reaction Ni(acac)2(g) + 23/2 O2(g) → Ni(s) + 10 CO2(g) + 7 H2O(g), acac: acetylacetonate
functional: ωB97M(2) with measured sublimation enthalpies
remark: the same calculation in ωB97M-V missed its lab check
298 K reaction enthalpy: -49.27 eV

reaction WF6(gas) + 3/2 CH3OH(gas) ⟶ W(solid) + 3/2 CO(gas) + 6 HF(gas)
functional: ωB97M(2) with measured sublimation enthalpies
remark: the same calculation in ωB97M-V missed its lab check
298 K reaction enthalpy: 3.68 eV